At the OFR2 level, RhSnPb [Ima2] (remark: doubtful: it includes the strain energy of another functional's geometry) shows an energy of mixing from RhSn2 and RhPb2 in the I4/mcm structure of 18.07 meV/atom.